Simulation summary

When tetragonal Cu3P4Sr2Ta (P42/mcm) is calculated with DFT (r2SCAN), the volumetric mass density is 5.75 g/cc, the decomposition energy (negative if stable) is 23 meV per atom, the atomisation energy per atom is 4.48 eV atom⁻¹ and the DOS at the Fermi level is 0.09 per eV per atom.
We ran DFT (r2SCAN) on KNO2 (Cm) and found that its ε(0) is 4.3. In experiments on KNO2 (phase not stated), the static permittivity is 25 (305 K).